{"formula": "HfNb2Mo", "sg": "#216", "xc": "mBEEF", "D(E) averaged from about 0.4 eV below to about 0.4 eV above EF [states/eV per atom]": 1.370}
{"formula": "La2Pd4Sb3As", "sg": "#115", "case": "neutral palladium monovacancy (site 2 of 3), simulation box of 30 atoms", "xc": "PBEsol+DMFT", "long-time d-shell moment in the paramagnet (maximum over sites) [Bohr magnetons]": 0.015, "largest instantaneous d-shell magnetic moment [Bohr magnetons]": 0.744}
{"formula": "MgCu6Zn6", "sg": "#191", "case": "neutral magnesium antisite on the zinc site (15-fold site), simulation box of 39 atoms", "xc": "GGA-PBEsol", "D(E) averaged from about 0.4 eV below to about 0.4 eV above EF [states/eV per atom]": 0.280}
{"formula": "In4AlPSb4", "sg": "Imm2", "xc": "HLE17", "D(E) averaged from about 0.2 eV below to about 0.2 eV above EF [states/eV per atom]": 0.013}
{"formula": "YbHg", "sg": "#221", "case": "(110) surface, thickness t = 7.8 Å", "xc": "r²SCAN", "remark": "doubtful", "D(E) averaged from about 0.2 eV below to about 0.2 eV above EF [states/eV per atom]": 1.965}
{"formula": "Y3Rh2AuIn3", "sg": "#157", "xc": "TPSS", "D(E) averaged from about 0.4 eV below to about 0.4 eV above EF [states/eV per atom]": 0.634}
{"formula": "Ca5Mg", "sg": "#123", "xc": "SevenNet-l3i5 (machine-learned potential)", "remark": "doubtful: it relaxed to a cell whose proportions differ from the given one's by over 8%", "E_form [eV/atom]": -0.02}
{"formula": "HfTi3C2", "sg": "P63/mmc", "case": "neutral N interstitial, 48-atom cell, from the pure elements", "xc": "vdW-DF3-opt1", "remark": "doubtful: it includes the strain energy of another functional's geometry", "formation enthalpy [eV]": -4.16}
{"formula": "SnPtS2Se2", "sg": "C2/m", "xc": "HSE06+D3", "E_onset (α = 10 μm⁻¹) [eV]": 2.167, "reflectance at 589 nm [%]": 35.12, "n(589 nm)": 3.878, "k at 589 nm": 0.340, "n(193 nm)": 2.159, "k at 193 nm": 1.716}
{"formula": "InSbSe3", "sg": "#36", "xc": "TM", "hole effective mass mh* harmonically averaged over directions [m0]": 0.434}
{"formula": "6H-perovskite Ba3LaRu2O9", "case": "neutral ruthenium monovacancy, simulation box of 30 atoms", "xc": "r2SCAN+rVV10", "net spin magnetic moment per cell [Bohr magnetons]": 4, "largest single-site spin moment (m_max) [Bohr magnetons]": 1.136}
{"formula": "La2Cu3Ga4Ge", "sg": "#115", "case": "neutral germanium antisite on the copper site (4-fold site), simulation box of 40 atoms", "xc": "rMS-RPBEl", "D(E) averaged from about 0.4 eV below to about 0.4 eV above EF [states/eV per atom]": 0.366}
{"formula": "CsRbPtC2", "sg": "P3m1", "xc": "HSE06", "calculated widest DOS gap near the Fermi level EF [eV]": 1.919, "calculated energy gap between occupied and unoccupied states [eV]": 1.919}
{"formula": "Sr4Ir3PtSi4", "sg": "#121", "xc": "PET-MAD-S 1.6 (machine-learned potential)", "atomic volume [Å3/atom]": 25.6}
{"formula": "RuRh4Pt4", "case": "(100)-oriented film, with a thickness of about 8 Å, orientation given in the ordered crystal's own axes", "xc": "HISS", "WF [eV]": 4.50}
{"formula": "Y5Hf3N8", "sg": "R-3m", "case": "neutral Hf interstitial, 32-atom cell", "xc": "r²SCAN", "maximum atomic displacement in the host lattice [Å]": 1.881}